First-principles data

Crystal; Case; Functional; Remark; Harmonic frequency [1/cm]
(101) surface of α-cristobalite SiO₂ with 4.9 Q³ silanols/nm²; "band of the bend of OH bonded to Si (mixed with the rock of CH3 bonded to N; the higher in wavenumber of 2 such; one mode per cell) at the reacting site after the step Hf-O-H* + SiH(NMe2)3 → Hf-O-SiH(NMe2)2* + HNMe2 (earlier: HfCl4 binds at O-H and loses Cl as HCl, then H2O replaces the grafted group's Cl with OH, releasing HCl (three times)), 1.6 nm² cell"; r2SCAN+rVV10; "such values missed their lab check in r2SCAN+rVV10; the product may have lower forms"; 1092